Calculations on Ta substituting for Hf paired with Sr substituting for Hf in HZO (Pc) (polar orthorhombic phase, Hf and Zr in alternate (001) planes, charge -2, spin 1/2, about C1 symmetry, nucleus: Zr with 7 O at 2.07 to 2.23 Å, 3.44 Å from the atom with the most spin) with PBEsol on HSE06 geometries (remark: hardly checked against measurements for such a metal; the isotropic part lacks core polarization) yield an axial ⁹¹Zr hyperfine coupling b (A∥ = a + 2b) of -1.17 MHz.

Calculations on Be substituting for Zr in monoclinic zirconia (charge -1, spin 1/2, about C1 symmetry, nucleus: Zr with 7 O at 2.05 to 2.21 Å, 2.2 Å from the atom with the most spin) with r2SCAN on HSE06 geometries (remark: this charge is never the stable one; the isotropic part lacks core polarization; in a test radical the isotropic part was over 25% off the all-electron value) yield an axial ⁹¹Zr hyperfine coupling b (A∥ = a + 2b) of -0.82 MHz.

Calculations on Y substituting for Zr paired with Y substituting for Zr in zirconium silicate (I41/amd) (charge -1, spin 1/2, about Cs symmetry, nucleus: Zr with 8 O at 2.12 to 2.30 Å, 4.1 Å from the atom with the most spin) with PBEsol on HSE06 geometries (remark: the isotropic part lacks core polarization) yield an axial ⁹¹Zr hyperfine coupling b (A∥ = a + 2b) of -0.18 MHz.